[binary-encounter-Bethe (BEB) theory on G0W0 levels//ωB97X-D3(BJ)] gaseous WF2Cl, name: chlorodifluorotungsten (remark: not checked against measurements): maximum total electron ionization cross section σ_max = 10.7 Å², electron kinetic energy at the ionisation cross-section peak (E_peak) = 84 eV
[ωB97M-V//ωB97X-D3(BJ)] intermediate of the gas-phase ligand exchange ScCp2Cl + Al(CH3)3 → Sc(CH3)Cp2 + Al(CH3)2Cl, in the singlet state, with the new bonds and those yet to be cleaved (remark: not checked against measurements): H_rel (298 K, separated reactants as zero) = -113.2 kJ mol⁻¹
[LDA] NaCl-type GaN with 4.17% Mg and 2.08% Ta substitution on the cation sublattice, unstressed, disorder represented by a single Ga45Mg2TaN48 quasirandom cell (remark: the same calculation in r2SCAN+rVV10 missed its lab check): total energy relative to the wurtzite structure = 775.9 meV per formula unit
[harmonic transition-state theory on RPBE//rev-vdW-DF2] the reaction SiHI3* → SiI3* + H* on Si-terminated hexagonal MoSi2(10-11) (remark: the saddle is mainly another motion than the bond's breaking; further bonds break past the saddle; the reactant is unbound in this method, so this means little): log10 k_f(200 °C) in s⁻¹ = 9.4, log10 k_f(300 °C) in s⁻¹ = 10.0, log10 k_f(400 °C) in s⁻¹ = 10.4
[binary-encounter-Bethe (BEB) theory on G0W0 levels//ωB97X-D3(BJ)] gaseous Ga(OH), name: hydroxogallium (remark: not checked against measurements): Maxwell-averaged electron ionisation rate coefficient ⟨σv⟩ at T_e = 2 eV = 2e-16 m³/s, Maxwell-averaged electron ionisation rate coefficient ⟨σv⟩ at T_e = 3 eV = 1.4e-15 m³/s, Maxwell-averaged electron ionisation rate coefficient ⟨σv⟩ at T_e = 5 eV = 8.4e-15 m³/s, Maxwell-averaged electron ionisation rate coefficient ⟨σv⟩ at T_e = 10 eV = 3.9e-14 m³/s
[rev-vdW-DF2] surface reaction NH3_ads → NH2_ads + H_ads on Mo(321) with 3.0 × 10¹⁴ cm⁻² of preadsorbed (CH3)3CN, surface cell area 1.67 nm² (remark: this method missed its lab check on clean surfaces' barriers; the layer has a lower arrangement that the search missed; counts from the reactant's rearranged layer; the top may be too high, as its layer is in a higher form than the reactant's; the search may have missed a lower arrangement of the layer; the clean surface's cell may differ in width): transition-state destabilization relative to the clean surface, both energies referenced to the gas (positive = less stable) = 0.26 eV
[PBEsol] iridium [Fm-3m, cubic], Ge randomly substituted for Ir, c = 2.9/100 per lattice site: rms displacement u_rms of atoms from their lattice sites = 0.02 Å, largest principal strain against the perfect crystal at equal volume, in any cell, uncertain by up to 2 points = 0.1 %
[HSE06] H_O defect, a single H in place of O, in a-SnO2, 12 sampled electron trap sites, E_F at the CBM (remark: a learned potential made the glass; not checked against measurements): percentage of sites favoring the +1 charge state energetically = 100 %